DFT results

Compound, System, Theory, Remark, Result
the aqueous cleavage of the Si-N bond of Si(NH2)3-NHSiF3 (a cluster model of silicon nitride) by acid hydrolysis with H3O⁺, "3 further explicit waters, etchant at 1 mol/L, associative path", ωB97M-V/C-PCM//B3LYP-D4, this method missed its lab check, "G_rel of the reactant complex (RC) at 25 °C, with the infinitely separated reactants set to zero -21.1 kJ mol⁻¹; ΔG for forming the first intermediate, an adduct, from the separate reactants at 25 °C -19.5 kJ mol⁻¹; Gibbs free energy of TS2 (3 H transfers) relative to the separated reactants at 25 °C -4.0 kJ mol⁻¹; G_rel of intermediate 2 (adduct, 25 °C, reference: reactants at infinite separation) -70.6 kJ mol⁻¹; ΔG(TS3, Si–O formation) vs. separated reactants at 25 °C -17.7 kJ mol⁻¹; relative free energy ΔG of the adduct INT3 at 25 °C with the separated reactants as reference -31.0 kJ mol⁻¹"
the aqueous cleavage of the Si-N bond of SiH(OH)2-NHSiH3 (a cluster model of silicon nitride) by HF with H3O⁺, "3 further explicit waters, etchant at 1 mol/L, its parts already together, associative path", ωB97M-V/SMD//B3LYP-D4, this method missed its lab check, "G_rel of the reactant complex (RC) at 25 °C, with the infinitely separated reactants set to zero 20.5 kJ mol⁻¹; G_rel of the Si–F bond-forming, H-transfer transition state TS1 (25 °C, zero at separated reactants) 24.5 kJ mol⁻¹; G_rel of the intermediate (adduct, 25 °C, separated reactants as reference) -29.1 kJ mol⁻¹; Gibbs free energy of TS2 (Si–N bond cleavage) relative to the separated reactants at 25 °C -21.2 kJ mol⁻¹; free energy of the product complex with respect to the isolated reactants at 25 °C -67.0 kJ mol⁻¹"
aqueous cleavage of the Si-Si bond of SiH-Si across the dimer of a nine-atom cage cut from Si(100) and capped with H (a cluster model of silicon) by F⁻, "3 further explicit waters, etchant at 1 mol/L, associative path", ωB97M-V/SMD//B3LYP-D4, this method missed its lab check, "G_rel of the reactant complex (RC) at 25 °C, with the infinitely separated reactants set to zero 31.5 kJ mol⁻¹; Gibbs free energy change at 25 °C from the separated reactants to transition state 1 (Si-F bond-forming step) 70.9 kJ mol⁻¹; ΔG for forming the first intermediate, an adduct, from the separate reactants at 25 °C 50.6 kJ mol⁻¹; ΔG(IM2) relative to isolated reactants (bond cleaved, new group on central atom, T = 25 °C) 57.2 kJ mol⁻¹; relative Gibbs energy of IM3 at 25 °C (bond broken, new group bound to the center, separated reactants = 0) 66.8 kJ mol⁻¹; free energy of the H-transfer transition state TS4 relative to the isolated reactants at 25 °C 82.7 kJ mol⁻¹"
ethylenediamine-assisted Si–O hydrolysis step in the aqueous etching of SiO2 (modeled by the Si(OSiH3)(OH)2-OSiH3 cluster), "3 further explicit waters, etchant at 1 mol/L, associative path", LC-ωPBE-D3(BJ)/SMD//B3LYP-D4, this method missed its lab check, "G_rel of the reactant complex (RC) at 25 °C, with the infinitely separated reactants set to zero -5.5 kJ mol⁻¹; relative Gibbs free energy of TS1 (Si-O bond forming and 2 H transfers, 25 °C, separated reactants set to zero) 46.3 kJ mol⁻¹; G_rel of the intermediate (adduct, 25 °C, separated reactants as reference) 21.7 kJ mol⁻¹; Gibbs free energy of TS2 (Si–O bond cleavage) relative to the separated reactants at 25 °C 52.7 kJ mol⁻¹; free energy of the product complex with respect to the isolated reactants at 25 °C 6.4 kJ mol⁻¹"
the aqueous cleavage of the B-O bond of B(OH)2-OSi(OH)3 (a cluster model of borosilicate glass) by water, "3 further explicit waters, in pure water, associative path", DLPNO-CCSD(T)/CBS//B3LYP-D4 plus ωB97M-V/SMD solvation, this method missed its lab check, "G_rel of the reactant complex (RC) at 25 °C, with the infinitely separated reactants set to zero 9.2 kJ mol⁻¹; Gibbs free energy change at 25 °C from the separated reactants to transition state 1 (B-O bond-forming step) 44.6 kJ mol⁻¹; ΔG for forming the first intermediate, an adduct, from the separate reactants at 25 °C 37.6 kJ mol⁻¹; free energy of the hydrogen-transfer transition state TS2 with respect to the isolated reactants at 25 °C 55.5 kJ mol⁻¹; G_rel of intermediate 2 (adduct, 25 °C, reference: reactants at infinite separation) 54.1 kJ mol⁻¹; Gibbs energy ΔG at 25 °C of transition state 3 (boron–oxygen bond cleavage accompanied by hydrogen transfer) referenced to infinitely separated reactants 64.5 kJ mol⁻¹"
aqueous cleavage of the Si-O bond of SiF3-OSi(CH3)3 (a cluster model of a silylated oxide or low-k film) by water (helped by H3PO4), "3 further explicit waters, etchant at 1 mol/L, associative path", LC-ωPBE-D3(BJ)/SMD//B3LYP-D4, this method missed its lab check, "G_rel of the reactant complex (RC) at 25 °C, with the infinitely separated reactants set to zero 29.6 kJ mol⁻¹; Gibbs free energy change at 25 °C from the separated reactants to transition state 1 (Si-O bond-forming step) 48.6 kJ mol⁻¹; ΔG for forming the first intermediate, an adduct, from the separate reactants at 25 °C 21.7 kJ mol⁻¹; G_rel of intermediate 2 (adduct, 25 °C, reference: reactants at infinite separation) 18.4 kJ mol⁻¹; ΔG(separated reactants → H-transfer TS3) at 25 °C 42.7 kJ mol⁻¹; relative free energy ΔG of the adduct INT3 at 25 °C with the separated reactants as reference 41.5 kJ mol⁻¹"
the aqueous cleavage of the Si-C bond of Si(OH)3-CH3 (a cluster model of a low-k organosilicate) by H3PO4, "3 further explicit waters, etchant at 1 mol/L, dissociative path", r2SCAN-D4/SMD//B3LYP-D4, this method missed its lab check, "G_rel of the reactant complex (RC) at 25 °C, with the infinitely separated reactants set to zero 8.6 kJ mol⁻¹; Gibbs energy of the first transition state relative to the separated reactants (Si-C breaks and 2 H transfers, 25 °C) 148.5 kJ/mol; G_rel of the intermediate (bond cleaved without replacement, T = 25 °C, isolated reactants as zero) 124.9 kJ mol⁻¹; Gibbs free energy of TS2 (Si–O bond formation and 4 H transfers) relative to the separated reactants at 25 °C 137.4 kJ mol⁻¹; free energy of the product complex with respect to the isolated reactants at 25 °C -79.0 kJ mol⁻¹"
breaking of the Ge–Si bond in the SiGe model compound GeH2(SiH3)-SiH3 by the HO2⁻ ion (its O–O bond remaining unbroken) under aqueous conditions, "3 further explicit waters, etchant at 1 mol/L, direct path with no adduct", ωB97M-V/SMD//B3LYP-D4, this method missed its lab check, "G_rel of the reactant complex (RC) at 25 °C, with the infinitely separated reactants set to zero 19.2 kJ mol⁻¹; relative free energy of the post-cleavage intermediate carrying a new group on its center (25 °C, sum of isolated reactants set to zero) 112.8 kJ mol⁻¹; free energy of the hydrogen-transfer transition state TS2 with respect to the isolated reactants at 25 °C 115.8 kJ mol⁻¹; free energy of the product complex with respect to the isolated reactants at 25 °C 22.2 kJ mol⁻¹"
oxidation of the Si-Si bond in the silicon cluster model Si(SiH3)F2-SiH3 by HOCl in aqueous solution, "3 further explicit waters, etchant at 1 mol/L, multistep oxidation", DLPNO-CCSD(T)/CBS//B3LYP-D4 plus ωB97M-V/SMD solvation, this method missed its lab check, "G_rel of the reactant complex (RC) at 25 °C, with the infinitely separated reactants set to zero 26.2 kJ mol⁻¹; G_rel of the intermediate (adduct, 25 °C, separated reactants as reference) 43.1 kJ mol⁻¹; Gibbs energy of the second transition state relative to the separated reactants (Si-O forms, Si-Si breaks and O-Cl breaks, 25 °C) 68.0 kJ/mol; free energy of the product complex with respect to the isolated reactants at 25 °C -458.4 kJ mol⁻¹"
aqueous-phase hydrolysis of the Si-O linkage by H3O⁺ in the Si(OH)3-OSiH3 cluster representing SiO2, "no further explicit waters, etchant at 1 mol/L, associative path", PBE0-D3(BJ)/SMD//B3LYP-D4, "this method missed its lab check; with so few waters the separated reactants lie too high, so the etchant seems too reactive", "G_rel of the reactant complex (RC) at 25 °C, with the infinitely separated reactants set to zero -4.9 kJ mol⁻¹; Gibbs free energy change at 25 °C from the separated reactants to transition state 1 (Si-O bond-forming step) 76.5 kJ mol⁻¹; G_rel of the intermediate (adduct, 25 °C, separated reactants as reference) 51.8 kJ mol⁻¹; Gibbs free energy of TS2 (Si–O bond cleavage) relative to the separated reactants at 25 °C 61.7 kJ mol⁻¹; free energy of the product complex with respect to the isolated reactants at 25 °C 25.0 kJ mol⁻¹"
aqueous cleavage of the Si-O bond of Si(OPO(OH)2)(OSiH3)2-OSiH3 (a cluster model of SiO2) by F⁻, "3 further explicit waters, etchant at 1 mol/L, associative path", PBE0-D3(BJ)/SMD//B3LYP-D4, this method missed its lab check, "G_rel of the reactant complex (RC) at 25 °C, with the infinitely separated reactants set to zero -26.5 kJ mol⁻¹; G_rel of the Si–F bond-forming, H-transfer transition state TS1 (25 °C, zero at separated reactants) 3.1 kJ mol⁻¹; G_rel of the intermediate (adduct, 25 °C, separated reactants as reference) -20.5 kJ mol⁻¹; relative Gibbs energy of TS2 (Si-O cleavage and H transfer, 25 °C, separated reactants = 0) -4.7 kJ mol⁻¹; free energy of the product complex with respect to the isolated reactants at 25 °C -19.3 kJ mol⁻¹"
the aqueous cleavage of the Ga-N bond of Ga(OH)2(H2O)-NH2 (a cluster model of GaN) by water, "3 further explicit waters, in pure water, hydrolysis", ωB97M-V/SMD//B3LYP-D4, this method missed its lab check; includes the metal's uptake of water; the metal may hold too few waters, "G_rel of the reactant complex (RC) at 25 °C, with the infinitely separated reactants set to zero 10.6 kJ mol⁻¹; transition-state Gibbs energy with respect to the separated reactants (Ga–N scission, 25 °C) 48.6 kJ mol⁻¹; free energy of the product complex with respect to the isolated reactants at 25 °C 11.7 kJ mol⁻¹"
HF-promoted Si–N hydrolysis of the silicon nitride model cluster Si(NH2)2(OH)-NHSiH3 in water, "3 further explicit waters, etchant at 1 mol/L, associative path", PBE0-D3(BJ)/SMD//B3LYP-D4, this method missed its lab check, "G_rel of the reactant complex (RC) at 25 °C, with the infinitely separated reactants set to zero -7.8 kJ mol⁻¹; Gibbs free energy change at 25 °C from the separated reactants to transition state 1 (Si-O bond-forming step) 20.2 kJ mol⁻¹; ΔG for forming the first intermediate, an adduct, from the separate reactants at 25 °C 2.2 kJ mol⁻¹; G_rel of intermediate 2 (adduct, 25 °C, reference: reactants at infinite separation) -8.5 kJ mol⁻¹; G_rel of the 3rd TS (2 H transfers, T = 25 °C, separated reactants as reference) 13.0 kJ mol⁻¹; relative free energy ΔG of the adduct INT3 at 25 °C with the separated reactants as reference -30.7 kJ mol⁻¹"
aqueous Si-N bond rupture in the Si(OSiH3)3-NHSiH3 cluster model of Si oxynitride with F⁻ as the etching species, "3 further explicit waters, etchant at 1 mol/L, associative path", LC-ωPBE-D3(BJ)/SMD//B3LYP-D4, this method missed its lab check, "G_rel of the reactant complex (RC) at 25 °C, with the infinitely separated reactants set to zero 31.2 kJ mol⁻¹; G_rel of the Si–O bond-forming, H-transfer transition state TS1 (25 °C, zero at separated reactants) 78.8 kJ mol⁻¹; ΔG for forming the first intermediate, an adduct, from the separate reactants at 25 °C 64.9 kJ mol⁻¹; Gibbs free energy of TS2 (2 H transfers) relative to the separated reactants at 25 °C 81.0 kJ mol⁻¹; G_rel of intermediate 2 (adduct, 25 °C, reference: reactants at infinite separation) 34.1 kJ mol⁻¹; ΔG(TS3, Si–F formation) vs. separated reactants at 25 °C 70.5 kJ mol⁻¹"
aqueous cleavage of the Si-N bond of Si(NH2)2-NH in the ring Si(NH2)2NH(SiH2NH)2 (a cluster model of silicon nitride) by F⁻, "3 further explicit waters, etchant at 1 mol/L, associative path", LC-ωPBE-D3(BJ)/SMD//B3LYP-D4, this method missed its lab check, "G_rel of the reactant complex (RC) at 25 °C, with the infinitely separated reactants set to zero 29.7 kJ mol⁻¹; ΔG for forming the first intermediate, an adduct, from the separate reactants at 25 °C 55.9 kJ mol⁻¹; free energy of the hydrogen-transfer transition state TS2 with respect to the isolated reactants at 25 °C 76.7 kJ mol⁻¹; G_rel of intermediate 2 (adduct, 25 °C, reference: reactants at infinite separation) 73.8 kJ mol⁻¹; relative free energy ΔG of the adduct INT3 at 25 °C with the separated reactants as reference 74.5 kJ mol⁻¹; ΔG‡ for Si-N bond cleavage via TS3 measured from the separated reactants at 25 °C 83.4 kJ mol⁻¹"
aqueous reaction of HF2⁻ and NH4⁺ with Si(NH2)2(OH)-NHSiH3 (a model cluster for Si3N4) that breaks the Si–N bond, "3 further explicit waters, etchant at 1 mol/L, its parts already together, associative path", r2SCAN-D4/SMD//B3LYP-D4, this method missed its lab check, "G_rel of the reactant complex (RC) at 25 °C, with the infinitely separated reactants set to zero -7.1 kJ mol⁻¹; Gibbs free energy change at 25 °C from the separated reactants to transition state 1 (Si-F bond-forming step) 15.5 kJ mol⁻¹; ΔG for forming the first intermediate, an adduct, from the separate reactants at 25 °C -40.1 kJ mol⁻¹; free energy of the hydrogen-transfer transition state TS2 with respect to the isolated reactants at 25 °C -33.3 kJ mol⁻¹; G_rel of intermediate 2 (adduct, 25 °C, reference: reactants at infinite separation) -29.1 kJ mol⁻¹; ΔG(TS3, Si–F formation) vs. separated reactants at 25 °C 2.6 kJ mol⁻¹"
aqueous cleavage of the Si-O bond of Si(OH)3-OAl(OH)3⁻ (a cluster model of a silicate of Al) by HF, "3 further explicit waters, etchant at 1 mol/L, associative path", LC-ωPBE-D3(BJ)/SMD//B3LYP-D4, "this method missed its lab check; includes the metal's uptake of water; the metal may hold too few waters; forms with a further bridge, which can be much lower, were left out", "G_rel of the reactant complex (RC) at 25 °C, with the infinitely separated reactants set to zero -1.0 kJ mol⁻¹; Gibbs free energy change at 25 °C from the separated reactants to transition state 1 (Si-F bond-forming step) 47.2 kJ mol⁻¹; ΔG for forming the first intermediate, an adduct, from the separate reactants at 25 °C 41.9 kJ mol⁻¹; Gibbs free energy of TS2 (2 H transfers) relative to the separated reactants at 25 °C 58.9 kJ mol⁻¹; G_rel of intermediate 2 (adduct, 25 °C, reference: reactants at infinite separation) 22.0 kJ mol⁻¹; ΔG‡ for Si-O bond cleavage via TS3 measured from the separated reactants at 25 °C 30.1 kJ mol⁻¹"
the aqueous cleavage of the Si-O bond of Si(OH)2F-OH by HF, "3 further explicit waters, etchant at 1 mol/L, associative path", DLPNO-CCSD(T)/CBS//B3LYP-D4 plus ωB97M-V/SMD solvation, this method missed its lab check, "G_rel of the reactant complex (RC) at 25 °C, with the infinitely separated reactants set to zero 20.6 kJ mol⁻¹; relative Gibbs free energy of TS1 (Si-F bond forming and 2 H transfers, 25 °C, separated reactants set to zero) 48.9 kJ mol⁻¹; ΔG for forming the first intermediate, an adduct, from the separate reactants at 25 °C 28.9 kJ mol⁻¹; G_rel of intermediate 2 (adduct, 25 °C, reference: reactants at infinite separation) 13.7 kJ mol⁻¹; ΔG‡ for Si-O bond cleavage via TS3 measured from the separated reactants at 25 °C 17.0 kJ mol⁻¹; free energy of the product complex with respect to the isolated reactants at 25 °C -1.7 kJ mol⁻¹"
H2O2-mediated oxidation of the Si–Si bond of SiH(GeH3)2-SiH3 (a molecular model of SiGe) in water, "3 further explicit waters, etchant at 1 mol/L, one-step oxidation", ωB97M-V/SMD//B3LYP-D4, this method missed its lab check, "G_rel of the reactant complex (RC) at 25 °C, with the infinitely separated reactants set to zero 29.4 kJ mol⁻¹; Gibbs energy of the transition state relative to the separated reactants (2 Si-O bonds form, Si-Si breaks, O-O breaks and 4 H transfers, 25 °C) 133.8 kJ/mol; free energy of the product complex with respect to the isolated reactants at 25 °C -456.2 kJ mol⁻¹"
Ge–H bond oxidation in Ge(GeH3)2F-H (germanium cluster model) by aqueous peracetic acid (PAA), "3 further explicit waters, etchant at 1 mol/L, multistep oxidation", ωB97M-V/SMD//B3LYP-D4, this method missed its lab check, "G_rel of the reactant complex (RC) at 25 °C, with the infinitely separated reactants set to zero 23.8 kJ mol⁻¹; G_rel of the intermediate (adduct, 25 °C, separated reactants as reference) 22.0 kJ mol⁻¹; free energy of the product complex with respect to the isolated reactants at 25 °C -364.4 kJ mol⁻¹"
the aqueous oxidation of the Ge-Ge bond of Ge(GeH3)(OH)2-GeH3 (a cluster model of germanium) by peracetic acid, "3 further explicit waters, etchant at 1 mol/L, multistep oxidation", ωB97M-V/C-PCM//B3LYP-D4, this method missed its lab check, "G_rel of the reactant complex (RC) at 25 °C, with the infinitely separated reactants set to zero 24.4 kJ mol⁻¹; relative Gibbs free energy of TS1 (Ge-O bond forming and 2 H transfers, 25 °C, separated reactants set to zero) 85.4 kJ mol⁻¹; G_rel of the intermediate (adduct, 25 °C, separated reactants as reference) 69.4 kJ mol⁻¹; Gibbs free energy change from the free reactants to the second transition state (Ge–O bond forms as the Ge–Ge and O–O bonds break) at 25 °C 121.8 kJ mol⁻¹; free energy of the product complex with respect to the isolated reactants at 25 °C -357.4 kJ mol⁻¹"
Si–N bond cleavage by aqueous H2PO4⁻ in the silicon nitride cluster model Si(NHSiH3)2F-NHSiH3, "3 further explicit waters, etchant at 1 mol/L, associative path", LC-ωPBE-D3(BJ)/SMD//B3LYP-D4, this method missed its lab check, "G_rel of the reactant complex (RC) at 25 °C, with the infinitely separated reactants set to zero 17.1 kJ mol⁻¹; Gibbs free energy change at 25 °C from the separated reactants to transition state 1 (Si-O bond-forming step) 37.2 kJ mol⁻¹; ΔG for forming the first intermediate, an adduct, from the separate reactants at 25 °C 17.0 kJ mol⁻¹; free energy of the hydrogen-transfer transition state TS2 with respect to the isolated reactants at 25 °C 26.0 kJ mol⁻¹; G_rel of intermediate 2 (adduct, 25 °C, reference: reactants at infinite separation) -1.6 kJ mol⁻¹; ΔG‡ for Si-N bond cleavage via TS3 measured from the separated reactants at 25 °C 3.6 kJ mol⁻¹"
the aqueous cleavage of the Si-N bond of Si(NHSiH3)3-NH2 (a cluster model of silicon nitride) by two HF, "3 further explicit waters, etchant at 1 mol/L, its parts already together, associative path", ωB97M-V/C-PCM//B3LYP-D4, this method missed its lab check, "G_rel of the reactant complex (RC) at 25 °C, with the infinitely separated reactants set to zero -10.0 kJ mol⁻¹; Gibbs free energy change at 25 °C from the separated reactants to transition state 1 (Si-F bond-forming step) 28.1 kJ mol⁻¹; G_rel of the intermediate (adduct, 25 °C, separated reactants as reference) -28.1 kJ mol⁻¹; Gibbs free energy of TS2 (Si–N bond cleavage) relative to the separated reactants at 25 °C -16.0 kJ mol⁻¹; free energy of the product complex with respect to the isolated reactants at 25 °C -87.3 kJ mol⁻¹"
aqueous-phase hydrolysis of the V-O linkage by water in the VO(OH)2-OVO(OH)2 cluster representing V2O5, "3 further explicit waters, in pure water, hydrolysis", PBE0-D3(BJ)/SMD//B3LYP-D4, "this method missed its lab check; includes the metal's uptake of water; the metal may hold too few waters; forms with a further bridge, which can be much lower, were left out", "G_rel of the reactant complex (RC) at 25 °C, with the infinitely separated reactants set to zero 10.2 kJ mol⁻¹; transition-state Gibbs energy with respect to the separated reactants (V–O scission, 25 °C) 64.1 kJ mol⁻¹; free energy of the product complex with respect to the isolated reactants at 25 °C 26.5 kJ mol⁻¹"